Computed values

HSE06@PBE run on orthorhombic CdAs (space group Pbca, #61), (010) face, 3.9 Å film finished: CBM depth below vacuum = 3.54 eV